Simulation summary

Crystal  Method  Remark  Reaction enthalpy at 298 K [kJ/mol]
metathesis reaction BBr<sub>3</sub> + SiH(CH<sub>3</sub>)<sub>3</sub> → BHBr<sub>2</sub> + SiBr(CH<sub>3</sub>)<sub>3</sub> in the gas phase  PW6B95-D3(BJ)//ωB97X-D3(BJ)  not checked against measurements  -47.7
metathesis reaction WCl<sub>6</sub> + GeH<sub>4</sub> → WHCl<sub>5</sub> + GeH<sub>3</sub>Cl in the gas phase  r2SCAN-D4//ωB97X-D3(BJ)  not checked against measurements  37.9